Simulation summary

formula, space group, system, method, remark, result
beta-N₄Si₃, "P6₃/m, No. 176", "B_Si–Si_N pair, N site with 3 Si ligands, mean bond length 1.73 Å, net spin moment 0 μB when the charge is 0 and 1 μB when it is -1", HSE06, the same atoms are lower as another defect; one charge is never the lowest (negative U); such values missed their lab check, "spectral width of the emission at T = 0 K (h⁺ capture, initial q = -1) 0.45 eV"
borophosphosilicate glass with three B and two P to 14 Si (modelled as Si28B6P4O75), -, "reaction Si-O + H2S → Si-SH + H-O of one molecule with one Si-O bond, at one 1.62 Å bond picked for a low transition state, with the attacked Si bonded to 4 O, and the leaving O to 2 Si at an angle of 144° to the bond", PBE0-D3(BJ) on r2SCAN+rVV10 geometries, "barely checked against measurements; the glass is a bond-switching model; probably about 0.2 eV too low, to judge by coupled cluster on molecules", transition-state energy relative to the gas-phase molecule and pristine glass 1.12 eV; activation energy Ea from the lowest-energy pre-reaction state at the bond 1.44 eV
clean Mo(110) surface, -, "band of the O-H stretch of OH bonded to three Mo (one mode per cell) at the reacting site after the step H2O → OH* + H* (H2O dissociates at a bond to H), computational cell 1.1 nm² in area", PBEsol, such values missed their lab check in r2SCAN+rVV10; the product may have lower forms, harmonic vibrational frequency 3632 cm^-1
MgO, -, "Hg_Mg center, total magnetization (μB): 2 for q = +2, 1 for q = +1", DD-r2SCAN, such values missed their lab check, "classical (Franck-Condon) emission energy for radiative electron capture at charge +2 6.05 eV; vertical electron photoionization energy of the defect in charge state +1 8.26 eV; Eem for hole capture at q = +1 (vertical, if radiative) 0.36 eV; vertical photoionization energy for hole emission from charge state +2 2.58 eV"
amorphous Ga-Zn oxide (Ga:Zn = 2:1), -, "Ga atom (bonded to 5 O; 2.38 Å from the defect) at interstitial H (charge +1; as a hydroxyl; nearest metals Ga at 2.4 Å, Ga at 2.5 Å, Zn at 2.5 Å, Ga at 2.6 Å and Ga at 3.4 Å)", LAK on r2SCAN geometries, such values missed their lab check; a learned potential made the glass; includes a lasting rearrangement of the glass, ⁷¹Ga quadrupolar coupling constant C_Q 11.8 MHz
dissociation of adsorbed NbI₅ into adsorbed NbI₄ and adsorbed I on the Si-terminated (10-12) surface of NbSi₂ precovered with 5.2 I per nm², -, slab area 1.53 × 10⁻¹⁴ cm² per cell, rev-vdW-DF2, "this method missed its lab check on clean surfaces' barriers; any barrier to entering the layer is left out; only an estimate, as no saddle converged", energy of the activated complex relative to the reactant in the gas phase -1.00 eV
reaction SiH₃CH₃* → CH₃* + SiH₃* on Si-terminated C54-TiSi₂(111) precovered with 5.9 I per nm², -, slab area 1.36 × 10⁻¹⁴ cm² per cell, RPBE//rev-vdW-DF2, the layer has a lower arrangement that the search missed; DFT didn't follow the whole path, energy of the activated complex relative to the reactant in the gas phase 2.65 eV
gas-phase dissociation Cu(OH)(iPr-amd)⁻ (rearranged) → Cu(iPr-amd)⁻ (rearranged) + OH, -, "iPr-amd: N,N'-diisopropylacetamidinato", ωB97M-V//ωB97X-D3(BJ), not checked against measurements; the double hybrid and the other functionals disagree, D(0 K) 4.65 eV
gaseous Ti(vinyl)4, -, name: tetravinyltitanium, binary-encounter-Bethe (BEB) theory on G0W0 levels//ωB97X-D3(BJ), not checked against measurements, peak total electron-impact ionisation cross-section 26.2 Å²; incident electron energy at maximum ionization cross section 70 eV
"(Mg, Ti) co-doped layered hexagonal AlN with 16.7% Mg and 16.7% Ti on the cation sites, layers held flat", -, "wz (0001) in-plane lattice, ε∥ = -3%, 1 SQS, Al₃₂Mg₈Ti₈N₄₈", r2SCAN+rVV10, not checked against measurements, a-axis lattice parameter 3.090 angstrom; lattice parameter c 4.572 angstrom
reaction Al(CH3)2Cl* → Al(CH3)2* + Cl* on Al-terminated θ-CuAl2(001) precovered with 2.2 Me-amd per nm², -, "1.83 nm² cell, Me-amd: N,N'-dimethylacetamidinate", optB88-vdW//rev-vdW-DF2, "the same calculation in rev-vdW-DF2 missed its lab check on clean surfaces' barriers; the layer rearranges into a lower form than its reference; the layer has a lower arrangement that the search missed; counts from the reactant's rearranged layer; the top may be too high, as its layer is in a higher form than the reactant's", "intrinsic activation energy of the surface step, from the adsorbed reactant 0.46 eV"
amorphous phase of GeS₂, -, "one N2 molecule, lowest-energy interstitial site of one cell, centre 3.79 Å from the nearest pristine host atom, shortest contact with the host N···S 3.41 Å", rev-vdW-DF2 on r2SCAN+rVV10 geometries, not checked against measurements; a learned potential made the glass, energy of solution from the gas phase (negative if energetically favourable) -0.27 eV
gas-phase dissociative ionization e⁻ + YH(NMe2)2 → YH(NMe2) + NMe2⁺ (rearranged) + 2 e⁻, -, -, r2SCAN-D4//ωB97X-D3(BJ), not checked against measurements, thermochemical threshold Eth(0 K) 9.47 eV
Mo(C₆H₆)₂(NH₃)* → Mo(C₆H₆)₂* + NH₃* on the Mo/N-terminated β-Mo₂N(001) surface, -, -, harmonic transition-state theory on optB88-vdW//rev-vdW-DF2, "the same calculation in rev-vdW-DF2 missed its lab check on barriers; an adsorbate's ring lies on the surface, and has nearly left its metal; no saddle, as the path falls straight to the products", log₁₀ of the forward rate constant kf (s⁻¹) at 200 °C -9.0; log₁₀ of the forward rate constant kf (s⁻¹) at 300 °C -4.7; log₁₀ of the forward rate constant kf (s⁻¹) at 400 °C -1.7
S-decorated O vacancy near the interface of amorphous HfO₂ on amorphous In₂O₃, -, 5.4 Å into the a-HfO₂ from interface 1, r2SCAN, one site in one model; one charge is only metastable; the defect moves or rebonds away from this site; includes a wider rearrangement of the stack; an unsure charge correction; its depth differs with its charge; the same calculation in HSE06 missed its lab check, defect level (+6/0) above EV of a-In₂O₃ 1.30 eV; defect level (+4/+3) above EV of a-In₂O₃ 1.88 eV
"zinc blende Zn₀.₆₇Mg₀.₃₃O doped with Sc on 4.17% of cation sites, charge-compensated by cation vacancies on 2.08% of cation sites", -, "cell and ions relaxed to zero stress, single Zn₂₉Mg₁₆Sc₂O₄₈ SQS cell", LDA, not checked against measurements, energy referenced to the wurtzite polymorph 39.7 meV per formula unit
gas-phase reaction Ga(CH₃)₃ + CH₃SH → Ga(CH₃S)(CH₃)₂ + CH₄, -, -, PBE0-D3(BJ)//ωB97X-D3(BJ), -, ΔHr(T = 298 K) -112.0 kJ mol⁻¹
gas-phase oxidative addition of CH₄ to Co(CH₂CHCH₂)(CO)₂ to form CoH(CH₂CHCH₂)(CH₃)(CO)₂, -, -, ωB97M-V//ωB97X-D3(BJ), -, Eckart transmission coefficient for the highest-energy transition state at 100 °C 1.3; Eckart transmission coefficient for the highest-energy transition state at 200 °C 1.2; Eckart transmission coefficient for the highest-energy transition state at 300 °C 1.1; Eckart transmission coefficient for the highest-energy transition state at 400 °C 1.1
"initially bare InP(110), after adsorbing 2.7 N per nm²", -, 1.47 nm² cell, rev-vdW-DF2//r2SCAN+rVV10, "a rebuilt layer, which a real surface needn't reach; r2SCAN+rVV10 missed its lab check on level shifts", "shift of the vacuum level from the unmodified surface, relative to the potential deep in the slab -0.29 eV"
CH₃-functionalized amorphous SiO₂ (4.1 Si-CH₃ per nm²), -, "one impact of a neutral 25 eV Ar atom, normal incidence, aimed at a point 0.1 Å from the middle of the widest gap between the top atoms, trajectory passing 1.83 Å from an O atom 1.7 Å below the top and 1.53 Å from an O atom 2.5 Å below the top, slab at 0 K, depth measured down from the host's highest atom, negative above it", r2SCAN molecular dynamics, "the total energy wasn't well conserved; one trajectory, not a mean; a learned potential made the glass", potential energy change at 38.8 fs 7.76 eV; potential energy change at 44.8 fs 11.81 eV; potential energy change at 127.3 fs 13.10 eV; potential energy change at 286.3 fs 9.47 eV; potential energy change at 467.8 fs 5.40 eV; potential energy change at 637.3 fs 3.72 eV
amorphous In-Ga-Zn-O (In:Ga:Zn = 4:1:1), -, "O atom (neighbours In at 2.07 Å (which has 6 O), In at 2.16 Å (6 O), In at 2.23 Å (6 O), In at 2.41 Å (6 O)), melt-quench model no. 7, without defects", LAK ΔSCF on r2SCAN geometries, not checked against measurements; a learned potential made the glass, O 1s binding energy relative to the average for oxygen in the defect-free film -0.86 eV
bare silicon (111) in the adatom and rest-atom (2×2) reconstruction, -, "C atom (bonded to H, C and N; one of 2 alike) of intact adsorbed pyridine, at a coverage of 0.65/nm²", r2SCAN ΔSCF on r2SCAN+rVV10 geometries, "the real surface's full reconstruction is left out; less sure, as electrons probably drifted into a level that the hole pulls down", "C 1s BE (vs. E_vac of the adsorbate-free surface, one-point calibration to experiment) 289.64 eV"
Al(CH₃)₂Cl adsorbed on Al-terminated Al₃Ti(110) precovered with 15.0 F per nm², -, slab area 1.4 × 10⁻¹⁴ cm² per cell, rev-vdW-DF2, "the surface itself rearranges; the layer rearranges into a higher form than its reference, and a lower one may exist; the layer has a lower arrangement that the search missed; may include a further rebuilding of the surface", "d(Cl_ads–Al_surf), shortest 2.27 angstrom; maximum Al-C bond length within the adsorbate 1.95 angstrom; aluminum–chlorine bond length in the adsorbate 2.39 angstrom"
the aqueous oxidation of the Si-Si bond of SiH(OSiH3)2-SiH3 (a cluster model of silicon's native oxide) by peracetic acid with HF, -, "3 further explicit waters, etchant at 1 mol/L, its parts already together, multistep oxidation", r2SCAN-D4/SMD//B3LYP-D4, this method missed its lab check; the change with temperature is unreliable, "log10 k (Eyring, per bond, k in s⁻¹, 80 °C, 1 M preassociated etchant) 2.1"